Simulation summary

With MVS, we obtain for WC-type niobium nitride (+1.5% shear strain between [11-20] and [1-100]) a calculated band gap of 0.00 eV. Experimentally, unstrained NbN (δ, cubic, Fm-3m) has a band gap of 0 eV (a metal, no gap).

With vdW-DF-cx, we obtain for tetragonal BaHfN$_{2}$ (P4/nmm, no. 129) an atomic volume of 17.7 Å3/atom.

Calculations on triclinic gallium trichloride (P$\bar{1}$, no. 2) (at 8 GPa) with DSH yield a calculated lowest direct bandgap of 5.899 eV and a median ħω of optical transitions of 11.95 eV.

Calculations on CrPt4AuP (P4/mmm) with LDA (VWN) yield a magnetic moment per atom of 0.53 μ_B/atom.

With GGA-PBEsol, we obtain for orthorhombic Co$_{10}$Ir$_{5}$Rh (C222, no. 21) an atomic volume of 11.7 Å3/atom.

Calculations on fcc argon with r²SCAN+D3(BJ) (remark: doubtful: two programs disagree under rVV10) yield an atomic volume of 37.1 Å3/atom.

Calculations on Ca2C (Fm-3m) with GGA-PBEsol yield a G$_{Hill}$ of 30.52 GPa, a Young's modulus (Voigt–Reuss–Hill average) of 77.76 GPa, an elastic constant C$_{11}$ of 149.3 GPa, an elastic constant C$_{12}$ of 11.30 GPa and an elastic constant C$_{44}$ of 16.40 GPa.

With LDA, we obtain for tetragonal ordered Hf$_{0.2}$Zr$_{0.8}$N (I4/mmm, no. 139) (-1.2% biaxial strain in the (001) plane) an atomic volume of 11.3 Å3/atom.

Calculations on Na2Hg2GeSn (P-6m2) with GGA-PBEsol yield an electronic density of states near the Fermi level (within about 0.2 eV) of 0.327 states/eV per atom.

With DD-r²SCANH, we obtain for Al5Ga3N8 (C222) (-0.75% uniaxial strain along [100]) a calculated lowest direct bandgap of 4.269 eV.

With r²SCAN, we obtain for rhombohedral Al$_{7}$As$_{3}$P$_{4}$ (R3m, no. 160) an orientationally averaged effective hole mass (harmonic average) of 0.418 m₀.

With PET-OMat-S (machine-learned potential), we obtain for monoclinic Mo$_{8}$Nb$_{2}$Ta (C2/m, no. 12) (+1% biaxial strain in the (001) plane) an atomic volume of 16.6 Å3/atom.

With HSE, we obtain for tetragonal Cr$_{3}$NNi (P$\bar{4}$m2, no. 115) a calculated band gap of 0.00 eV.

Calculations on rhombohedral CSi$_{8}$Sn (R3m, no. 160) (-2.4% uniaxial strain along [11-20], other dimensions held) with HSE yield an electronic density of states near the Fermi level (within about 0.2 eV) of 0.098 states/eV per atom, a strain energy per atom of 4.942 meV atom⁻¹ and an axial stress under uniaxial loading (tensile positive) of -3.687 GPa.

Calculations on rhombohedral GdKSe$_{2}$ (R$\bar{3}$m, no. 166) (on the lattice of GdTlSe2) with GGA-PBEsol yield an average nearest-neighbour interatomic distance of 2.969 angstrom and an average K-site bond length (6 nearest neighbors) of 3.260 angstrom.

With LDA, we obtain for tetragonal AsCoPt (P4/nmm, no. 129) an electronic density of states near the Fermi level (within about 0.2 eV) of 0.281 states/eV per atom.

With SevenNet-0 (machine-learned potential), we obtain for tetragonal Co$_{4}$Pd$_{5}$ (I4/mmm, no. 139) a lowest optical-branch frequency at the BZ center (negative for an imaginary mode) of 33.86 1/cm.

With PET-MAD-S 1.6 (machine-learned potential), we obtain for cubic TaVW$_{2}$ (Fm$\bar{3}$m, no. 225) (remark: without LO-TO splitting) a highest optical phonon frequency at Γ of 222 1/cm.

Calculations on tetragonal FeIn$_{3}$Ir$_{4}$ (P4/mmm, no. 123) (+2.4% biaxial strain in the (001) plane) with GAM (remark: doubtful: it relaxed to a cell whose proportions differ from the given one's by over 8%) yield an atomic volume of 16.6 Å3/atom.

With r²SCAN, we obtain for NbMoSiC3 (P3m1) (P3m1 order with 36% unlike pairs) an atomic volume of 12.5 Å3/atom.

Calculations on tetragonal CoMn$_{3}$Si$_{4}$Y$_{2}$ (P$\bar{4}$m2, no. 115) with GGA-PBEsol yield an electronic density of states near the Fermi level (within about 0.2 eV) of 0.692 states/eV per atom, a spin polarisation of the electronic states near the Fermi level of -41.45 % and a maximum local spin moment of 2.035 μ_B.

Calculations on cubic GeNi$_{2}$S$_{4}$ (Fd$\bar{3}$m, no. 227) (+3% biaxial strain in the (001) plane) with r²SCAN yield a mass density of 4.472 g/cc, an average nearest-neighbour interatomic distance of 2.290 angstrom, a minimum first-shell coordination distance d$_{min}$ of S of 2.281 angstrom, a distance from S to its farthest first-shell neighbor of 2.367 angstrom and an out-of-plane strain ε$_{⊥}$ for the (001) orientation of -4.511 %.

With r²SCAN, we obtain for monoclinic LaPbRuSi (P2$_{1}$/m, no. 11) (-1% uniaxial strain along [010]) a distance from Si to its farthest first-shell neighbor of 2.703 angstrom and an average strain perpendicular to the loading direction of 0.302 %.

Calculations on tetragonal Cd$_{2}$Pb$_{3}$S$_{5}$ (I4/mmm, no. 139) with LDA yield an average electron effective mass of 0.23 m₀.